* Cs₂B₄O₇ (Fdd2, orthorhombic): a learned potential, harmonic, on a structure that the potential relaxed and DFT didn't lowest Γ-point optical phonon frequency from a machine-learned potential (negative if imaginary) 26 cm⁻¹, ML-potential frequency of the top Gamma-point phonon excluding the LO shift 1478 cm⁻¹, lowest phonon frequency at cell-doubling wavevectors from a machine-learning potential (negative if imaginary) 9 cm⁻¹, largest imaginary phonon frequency from a machine-learning potential (given as negative, 0 if none) 0 cm⁻¹, highest phonon frequency from a machine-learned interatomic potential 1478 cm⁻¹, ⟨ω_ph⟩ (ML potential) 595 cm⁻¹
* Na₂NO₃I (R32, rhombohedral): DFT (r2SCAN) total magnetic moment per atom 0.00 μB per atom
* ThRhAu intermetallic (P4/nmm, tetragonal): DFT-PBE enthalpy of formation -0.81 eV/atom
* CuGe₂P₂ (I4₁/amd, tetragonal), compare: mixture: DFT-PBEsol V_0 (PBEsol) 19.17 Å³ per atom, E_f (PBEsol) -0.045 eV/atom
* BeP2 (I41/amd): DFT (r2SCAN) calculated E_g 0.00 eV
* CaSnH (calcium tin hydride) (P4/nmm, tetragonal): DFT-PBEsol ρ_calc 4.52 g/cm³, D(E_F) 0.17 per eV per atom
* RaIn₂O₄ (radium indium oxide) (Fd3̄m, cubic): DFT (r2SCAN) volume per atom 16.6 Å³ per atom
* B₃AsS₆ (Pa3̄, cubic): DFT (r2SCAN) enthalpy of formation -0.45 eV/atom